Calculated properties

6H-zinc(II) sulfide, (10-10) surface, 7.6 Å thick film; PBE+D4 (remark: doubtful: it includes the strain energy of another functional's geometry); surface energy 1.01 J/m2
BCoFe (space group Ima2), (010) surface, 7.6 Å thick film; GGA-PBE; surface energy 3.09 J/m2
HfO4Ta (space group P4/mmm), (101) surface, 8.6 Å thick film; PW91 (remark: doubtful: it includes the strain energy of another functional's geometry); surface energy 0.94 J/m2
AgTi2Zn (space group P4/mmm), (110) surface, 6.0 Å thick film; DFT-LDA (remark: doubtful: it includes the strain energy of another functional's geometry); surface energy 1.91 J/m2
silicon dioxide (space group C222_1), (110) surface, 13.2 Å thick film; PET-OMat-S (machine-learned potential); surface energy 1.76 J/m2; vs measured: SiO2 (amorphous): mean surface energy 0.27 J/m² (surface enthalpy)
ZrVN2 (space group R-3m), (10-10) surface, 3.6 Å film; PET-MAD-S 1.6 (machine-learned potential); surface energy 2.09 J/m2
chromium diantimonide (space group Pnnm), (010) surface, 10.3 Å thick film; r²SCAN (remark: not the ground state; doubtful: it includes the strain energy of another functional's geometry); surface energy 0.79 J/m2
tellurium (space group Cmmm), (100) surface, 11.3 Å thick film; GGA-PBEsol; surface energy 0.34 J/m2
IrPtSi2 (space group Pmn2_1), (100) surface, 3.5 Å thick film; GGA-PBEsol; surface energy 1.70 J/m2
TaNbAl6 (space group C2/m), (010) surface, 3.8 Å film; GGA-PBEsol; surface energy 2.19 J/m2
C4HfNb2V (space group R3m), (11-20) surface, 7.9 Å thick film; r²SCAN (remark: doubtful: it includes the strain energy of another functional's geometry); surface energy 3.23 J/m2
face-centered cubic ruthenium metal, (001) surface, 13.1 Å thick film; GGA-PBE (remark: doubtful: it includes the strain energy of another functional's geometry); surface energy 3.14 J/m2
matlockite-type BrFSr, (100) surface, 8.3 Å thick film; GGA-PBEsol; surface energy 0.45 J/m2
orthorhombic ZnGeN2 (space group Pna21), (100) surface, 8.2 Å film; PET-OMAD-S (machine-learned potential); surface energy 1.67 J/m2
TaNbC2 (space group P4/mmm), (110) surface, 6.7 Å film; GGA-PBEsol; surface energy 1.76 J/m2
ordered Mg0.5Zn0.5O (space group P3m1), (11-20) surface, 9.8 Å thick film; DFT-LDA (remark: doubtful: it includes the strain energy of another functional's geometry); surface energy 1.53 J/m2
Pb6SeTe5 (space group P-3m1), (10-10) surface, 7.8 Å thick film; GGA-PBEsol; surface energy 0.42 J/m2
ordered Zr0.5Ti0.5Si (space group Pmn2_1), (100) surface, 5.5 Å thick film; PET-MAD-S 1.6 (machine-learned potential); surface energy 1.97 J/m2
TaTiC2 (space group P4/mmm), (110) surface, 11.0 Å film; MACE-MPA-0 (machine-learned potential); surface energy 2.01 J/m2
anti-CdI2-type ditantalum carbide, (10-10) surface, 8.1 Å thick film; GGA-PBE; surface energy 3.58 J/m2
O4TiV (space group I-4m2), (100) surface, 7.5 Å thick film; GGA-PBEsol (remark: doubtful: it includes the strain energy of another functional's geometry); surface energy 0.63 J/m2
VSiC2 (space group P3m1), (11-20) surface, 6.2 Å film; GGA-PBE (remark: doubtful: it includes the strain energy of another functional's geometry); surface energy 2.33 J/m2
PtSi2Ti (space group Pmc2_1), (010) surface, 4.7 Å thick film; r²SCAN; surface energy 1.27 J/m2
ordered Mg0.75Zn0.25O (space group R-3m), (11-20) surface, 7.5 Å thick film; r²SCAN (remark: doubtful: it includes the strain energy of another functional's geometry); surface energy 2.28 J/m2